Calculated properties

| Formula | Space group | Theory | Result |
|---|---|---|---|
| 4H-SiC | P63mc | r2SCAN | mean phonon frequency (Si) 469 cm-1; mean phonon frequency (C) 736 cm-1 |
| α-BeH2 | Ibam | r2SCAN | mean phonon frequency (Be) 500 cm-1; mean phonon frequency (H) 1237 cm-1 |
| pyrochlore Nd2Pt2O7 | - | r2SCAN | mean phonon frequency (Nd) 141 cm-1; mean phonon frequency (Pt) 193 cm-1; mean phonon frequency (O) 462 cm-1 |
| barium mercury sulfide Ba2HgS3 | #62 | r2SCAN+rVV10 | mean phonon frequency (Ba) 87 cm-1; mean phonon frequency (Hg) 67 cm-1; mean phonon frequency (S) 197 cm-1 |
| FeSi-type RuGe | - | r2SCAN | mean phonon frequency 193 cm-1; Debye temperature of the mean phonon frequency 370 K; widest phonon gap 0 cm-1; zero point energy 35.9 meV/atom; isochoric specific heat at 298 K 0.265 J/(g K) |
| manganese chromium oxide Mn3CrO8 | #186 | r2SCAN+U | mean phonon frequency (Mn) 336 cm-1; mean phonon frequency (Cr) 309 cm-1; mean phonon frequency (O) 484 cm-1 |
| magnesium zirconium sulfide Mg6ZrS8 | #225 | r2SCAN | mean phonon frequency (Mg) 214 cm-1; mean phonon frequency (Zr) 152 cm-1; mean phonon frequency (S) 234 cm-1 |
| silver gold fluoride AgAuF6 | #149 | r2SCAN | mean phonon frequency (Ag) 121 cm-1; mean phonon frequency (Au) 183 cm-1; mean phonon frequency (F) 282 cm-1 |
| HgInAsSe | #160 | r2SCAN+rVV10 | mean phonon frequency (Hg) 58 cm-1; mean phonon frequency (In) 121 cm-1; mean phonon frequency (As) 175 cm-1; mean phonon frequency (Se) 142 cm-1 |
| beta-sodium manganese dioxide | - | r2SCAN+U | mean phonon frequency (Na) 229 cm-1; mean phonon frequency (Mn) 274 cm-1; mean phonon frequency (O) 423 cm-1 |
| double perovskite Ca2LuNbO6 | - | r2SCAN | mean phonon frequency (Ca) 206 cm-1; mean phonon frequency (Lu) 139 cm-1; mean phonon frequency (Nb) 251 cm-1; mean phonon frequency (O) 403 cm-1 |
| MgPSeS2 | C2/m | r2SCAN+rVV10 | mean phonon frequency (Mg) 224 cm-1; mean phonon frequency (P) 409 cm-1; mean phonon frequency (Se) 146 cm-1; mean phonon frequency (S) 250 cm-1 |
| BiMnIn2S6 | P-1 | r2SCAN | mean phonon frequency 181 cm-1; Debye temperature of the mean phonon frequency 347 K; widest phonon gap 10 cm-1; zero point energy 33.6 meV/atom; isochoric specific heat at 298 K 0.336 J/(g K) |
| CeSe2S | #11 | r2SCAN+rVV10 | mean phonon frequency (Ce) 127 cm-1; mean phonon frequency (Se) 128 cm-1; mean phonon frequency (S) 218 cm-1 |
| monoclinic lithium sulphate | - | r2SCAN | mean phonon frequency (Li) 405 cm-1; mean phonon frequency (S) 691 cm-1; mean phonon frequency (O) 512 cm-1 |
| intermetallic Sc2MgGa2 | #127 | r2SCAN | mean phonon frequency (Sc) 177 cm-1; mean phonon frequency (Mg) 214 cm-1; mean phonon frequency (Ga) 149 cm-1 |